Computed values

compound  space group  case  method  specific surface energy [J/m2]
W2Si  No. 136  (110) surface  r2SCAN  2.27
IrTe3  No. 204  (110) surface  r2SCAN+rVV10  0.07